LaGdNi4Ga2 [P-6m2, hexagonal] | r2SCAN | lowest optical phonon frequency at Γ (imaginary shown as negative) 54.02 cm⁻¹
MoIr3Si5 [P3m1, trigonal] | PET-OMat-S (machine-learned potential) | lowest optical phonon frequency at Γ (imaginary shown as negative) 61.28 cm⁻¹
Mg5BeSSe5 [R3, rhombohedral] | PET-MAD-S 1.6 (machine-learned potential) | lowest optical phonon frequency at Γ (imaginary shown as negative) 64.61 cm⁻¹
C14H14N4O4 [P-1], at 4 GPa | r²SCAN+D3(BJ) | lowest optical phonon frequency at Γ (imaginary shown as negative) 100.9 cm⁻¹
Co5Ni3 [Cmmm] | MEAM (force field) | lowest optical phonon frequency at Γ (imaginary shown as negative) 155.5 cm⁻¹
Mn2Fe5Co [Imm2] | MEAM (force field) | lowest optical phonon frequency at Γ (imaginary shown as negative) 82.64 cm⁻¹
PbMg2Cl6 [P-31m] | MACE-MPA-0 (machine-learned potential) | lowest optical phonon frequency at Γ (imaginary shown as negative) 43.11 cm⁻¹
InBPSb [P222_1, orthorhombic] | optPBE-vdW (remark: doubtful: it relaxed to a cell whose proportions differ from the given one's by over 8%) | lowest optical phonon frequency at Γ (imaginary shown as negative) -119.7 cm⁻¹
CsNa2P [Fm-3m, cubic] | LDA | lowest optical phonon frequency at Γ (imaginary shown as negative) 86.91 cm⁻¹
Ba2CaTaS6 [C2/m, monoclinic] | SevenNet-0 (machine-learned potential) | lowest optical phonon frequency at Γ (imaginary shown as negative) 33.12 cm⁻¹
MnCo3Al2 [P4/mmm, tetragonal] | PBEsol | lowest optical phonon frequency at Γ (imaginary shown as negative) 160.6 cm⁻¹
Sc3Ni2Ag3 [P-62m] | SevenNet-l3i5 (machine-learned potential) | lowest optical phonon frequency at Γ (imaginary shown as negative) 62.07 cm⁻¹
GeSi3C3 [R3m, rhombohedral] | SevenNet-0 (machine-learned potential) | lowest optical phonon frequency at Γ (imaginary shown as negative) 19.00 cm⁻¹
Rb2KNF6 [Fm-3m] | PET-MAD-S 1.6 (machine-learned potential) | lowest optical phonon frequency at Γ (imaginary shown as negative) -151.2 cm⁻¹
MnFe6Ge [P-6m2, hexagonal] | SevenNet-0 (machine-learned potential) | lowest optical phonon frequency at Γ (imaginary shown as negative) 87.06 cm⁻¹
Sr6Ga2O [Fm-3m, cubic] | HSE06 | lowest optical phonon frequency at Γ (imaginary shown as negative) -51.51 cm⁻¹
Mn2N [P-31m, trigonal] | HSE06 (remark: doubtful) | lowest optical phonon frequency at Γ (imaginary shown as negative) 122.6 cm⁻¹
Hf2ZrSn2Se10 [P-3m1, trigonal] | PET-MAD-S 1.6+D3(BJ) (machine-learned potential) | lowest optical phonon frequency at Γ (imaginary shown as negative) 11.70 cm⁻¹
Sr2Ag4Si3 [I-4m2] | PET-OMat-S (machine-learned potential) | lowest optical phonon frequency at Γ (imaginary shown as negative) 55.67 cm⁻¹
Mn2NiIn3 [P4/mmm] | MACE-MPA-0 (machine-learned potential) | lowest optical phonon frequency at Γ (imaginary shown as negative) 65.25 cm⁻¹
InGa2NAsP [Pm] | SevenNet-0 (machine-learned potential) | lowest optical phonon frequency at Γ (imaginary shown as negative) 53.87 cm⁻¹
ZrAu6Al [P4/mmm, tetragonal] | EAM (force field) (remark: doubtful: it relaxed to a cell whose proportions differ from the given one's by over 8%) | lowest optical phonon frequency at Γ (imaginary shown as negative) 50.11 cm⁻¹
C2H12F6N6Ti [C2/m, monoclinic] | r²SCAN+D3(BJ) | lowest optical phonon frequency at Γ (imaginary shown as negative) 48.10 cm⁻¹
Mo4Se2TeS5 [Cm] | rVV10 | lowest optical phonon frequency at Γ (imaginary shown as negative) 98.17 cm⁻¹
Ba3Ag2P4 [C2/m, monoclinic] | r2SCAN | lowest optical phonon frequency at Γ (imaginary shown as negative) -71.07 cm⁻¹
Ca2ZnSO6 [R-3, rhombohedral] | PBEsol | lowest optical phonon frequency at Γ (imaginary shown as negative) 102.0 cm⁻¹ | direction-averaged optical dielectric constant 4.357 | orientationally averaged refractive index in the long-wavelength limit 2.087 | extraordinary minus ordinary refractive index -0.028
Mo7Ni [P2/m, monoclinic] | EAM (force field) | lowest optical phonon frequency at Γ (imaginary shown as negative) 102.1 cm⁻¹
TlNiGaF6 [P312, trigonal] | CHGNet 0.3.0 (machine-learned potential) | lowest optical phonon frequency at Γ (imaginary shown as negative) 19.61 cm⁻¹
HgMoO4 [I41/a] | rVV10 | lowest optical phonon frequency at Γ (imaginary shown as negative) 71.16 cm⁻¹
Nb3Al2Mo3 [Immm] | MACE-MPA-0 (machine-learned potential) | lowest optical phonon frequency at Γ (imaginary shown as negative) 91.56 cm⁻¹
Fe4PtPd3 [P4/mmm, tetragonal] | EAM (force field) | lowest optical phonon frequency at Γ (imaginary shown as negative) 56.15 cm⁻¹
WAl8 [I4/mmm, tetragonal] | SevenNet-0 (machine-learned potential) (remark: doubtful: it relaxed to a cell whose proportions differ from the given one's by over 8%) | lowest optical phonon frequency at Γ (imaginary shown as negative) 93.38 cm⁻¹